DFT results

LAK on r2SCAN geometries run on low-density amorphous structure of InGaZnO4 at 5.53 grams per cubic centimetre, Ga atom (bonded to 4 O; 3.52 Å from the defect) at an O vacancy holding one H (charge -1; as H on metal; the missing O was bonded to 1 In, 1 Ga and 1 Zn; nearest metals Ga at 1.8 Å, Zn at 1.9 Å, In at 2.6 Å, Ga at 2.8 Å and Ga at 3.4 Å) (remark: such values missed their lab check; a learned potential made the glass; metals trap two of the electrons, and in HSE06 such forms are almost never as stable as charge +1) finished: C_Q(⁷¹Ga) = -14.0 MHz